{"formula": "potassium tetrafluorocobaltate(II)", "sg": "#12", "xc": "r²SCAN+U", "r.m.s. amplitude of vibration of potassium parallel to the a axis at 298 K [Å]": 0.134, "r.m.s. amplitude of vibration of potassium parallel to the b axis at 298 K [Å]": 0.134, "square root of the c-axis mean-square displacement (MSD) of K at 298 K [Å]": 0.117, "r.m.s. amplitude of vibration of cobalt parallel to the a axis at 298 K [Å]": 0.081, "r.m.s. amplitude of vibration of cobalt parallel to the b axis at 298 K [Å]": 0.078, "square root of the c-axis mean-square displacement (MSD) of Co at 298 K [Å]": 0.097}
{"formula": "In4SeS3", "sg": "#31", "xc": "r²SCAN+rVV10", "remark": "has imaginary modes; without LO-TO splitting", "highest-frequency Γ mode without LO–TO splitting [cm^-1]": 337}
{"formula": "CdAl4As4S", "sg": "#160", "xc": "r2SCAN", "pressure derivative of the highest mode frequency [cm-1/GPa]": 6.8, "−d ln ω_max/d ln V": 1.08, "lowest mode Grüneisen parameter γ_i, excluding modes below 50 cm-1": -1.0, "elastic bulk modulus [GPa]": 73}
{"formula": "MgAu2O4", "sg": "#88", "case": "n-type conduction", "xc": "r²SCAN+SOC", "Seebeck coefficient (1e+18 cm⁻³ doping, 900 K) [μV/K]": -800, "Seebeck coefficient (1e+19 cm⁻³ doping, 900 K) [μV/K]": -604, "Seebeck coefficient (1e+20 cm⁻³ doping, 900 K) [μV/K]": -406, "Seebeck coefficient (1e+21 cm⁻³ doping, 900 K) [μV/K]": -207}